At the transition-state theory on rev-vdW-DF2//r2SCAN+rVV10 level, the etch step (*Si)GeHCl2 + HF(g) → *SiH + GeHCl2F(g) (HF breaking the last Ge-Si back bond) on H-terminated Si(111) (one H per surface Si atom) (periodic slab with a lateral area of 1.15 nm²) (remark: r2SCAN+rVV10 missed its lab check on barriers) shows a log10 of the elementary-step rate per free surface site in s⁻¹ from the gas at p = 1 Torr and T = 25 °C of -24.7, a log10 of the elementary-step rate per free surface site in s⁻¹ from the gas at p = 1 Torr and T = 250 °C of -12.9, a log10 of the elementary-step rate per free surface site in s⁻¹ from the gas at p = 1 Torr and T = 600 °C of -6.5, a log10 of the rate constant in s⁻¹ for reaction from the adsorbed state at 25 °C of -19.5 and a log10 of the rate constant in s⁻¹ for reaction from the adsorbed state at 250 °C of -6.2.
According to transition-state theory on r2SCAN+rVV10, the ligand transfer F* + AlCl3 → Cl* + AlFCl2, which hands Cl to a top Si atom (originally bonded to 3 O and 1 F) on α-cristobalite SiO2(101) with an F coverage of 4.9 nm⁻² (lateral cell area of 1.63 nm²) (remark: this method missed its lab check on barriers; a higher saddle may lie on the way; the products lie above the transition state) has a log10 of the gas-surface reaction rate per open site in s⁻¹ at 1 Torr and 150 °C, gas phase as the initial state of -2.2, a log10 of the gas-surface reaction rate per open site in s⁻¹ at 1 Torr and 250 °C, gas phase as the initial state of -1.7, a log10 of the gas-surface reaction rate per open site in s⁻¹ at 1 Torr and 350 °C, gas phase as the initial state of -1.3, a log10 of the rate constant (s⁻¹) from the adsorbed state at 150 °C of 1.6, a log10 of the rate constant (s⁻¹) from the adsorbed state at 250 °C of 3.6 and a log10 of the rate constant (s⁻¹) from the adsorbed state at 350 °C of 4.9.